Simulation summary

monoclinic Rb2Tl2PdO6 (C2/m), temp. 300 K by r²SCAN => ω at 50% κph accumulation (100 nm grains) 60 cm⁻¹, ω at 90% κph accumulation (100 nm grains) 205 cm⁻¹
tetragonal SrZnPF (P4/nmm), temp. 600 K by r²SCAN => ω at 50% κph accumulation (100 nm grains) 72 cm⁻¹, ω at 90% κph accumulation (100 nm grains) 154 cm⁻¹
hexagonal RbGd3F10 (P6_3mc), temp. 300 K by r²SCAN => ω at 50% κph accumulation (100 nm grains) 41 cm⁻¹, ω at 90% κph accumulation (100 nm grains) 102 cm⁻¹
CrSnSbO6 (P42nm), at 300 K by r2SCAN+U => ω at 50% κph accumulation (100 nm grains) 120 cm⁻¹, ω at 90% κph accumulation (100 nm grains) 270 cm⁻¹
monoclinic Ba2Y2O5 (C2/m), temp. 300 K by r²SCAN => ω at 50% κph accumulation (100 nm grains) 68 cm⁻¹, ω at 90% κph accumulation (100 nm grains) 247 cm⁻¹
monoclinic Ba2LaPaO6 (P2_1/c), temp. 300 K by r²SCAN => ω at 50% κph accumulation (100 nm grains) 46 cm⁻¹, ω at 90% κph accumulation (100 nm grains) 253 cm⁻¹
α-Bi2Mo3O12, temp. 300 K by r²SCAN => ω at 50% κph accumulation (100 nm grains) 37 cm⁻¹, ω at 90% κph accumulation (100 nm grains) 568 cm⁻¹
hexagonal InTe (P-6m2), temp. 300 K by r2SCAN+rVV10 => ω at 50% κph accumulation (100 nm grains) 38 cm⁻¹, ω at 90% κph accumulation (100 nm grains) 64 cm⁻¹
hexagonal KHg2O2I (P6_222), temp. 300 K by r2SCAN+rVV10 => ω at 50% κph accumulation (100 nm grains) 63 cm⁻¹, ω at 90% κph accumulation (100 nm grains) 184 cm⁻¹
CuSc5Se8 (F-43m), at 600 K by r²SCAN => ω at 50% κph accumulation (100 nm grains) 42 cm⁻¹, ω at 90% κph accumulation (100 nm grains) 110 cm⁻¹
triclinic SrBiO(AsO4) (P-1), temp. 600 K by r²SCAN => ω at 50% κph accumulation (100 nm grains) 45 cm⁻¹, ω at 90% κph accumulation (100 nm grains) 407 cm⁻¹
tetragonal CoMnCrO4 (P4_122), temp. 600 K by r2SCAN+U => ω at 50% κph accumulation (100 nm grains) 94 cm⁻¹, ω at 90% κph accumulation (100 nm grains) 213 cm⁻¹